Computed values

r2SCAN on r2SCAN+rVV10 geometries run on hydroxylated α-cristobalite SiO2(101) (single silanols, 4.9 OH/nm²), C atom (in C6H20HfLaN3O2; bonded to 3 H, N and La) of the adsorbed product of the step La-O-H* + Hf(NMe2)4 → La-O-Hf(NMe2)3* + HNMe2 (earlier: LaCp3 binds at O-H and loses Cp as CpH, then H2O replaces the grafted group's Cp with OH, releasing CpH (twice)), adsorbed at an areal density of 0.61/nm² (remark: the product may have lower forms) finished: ground-state partial charge on C from Bader analysis = 0.31 e
r2SCAN run on wurtzite AlN (space group P63mc), C_N–H_i pair, charge 0, atom: C with 1 H at 1.09 Å and 4 Al at 1.94 to 1.99 Å, part of the defect finished: ground-state q_Bader(C) = -2.27 e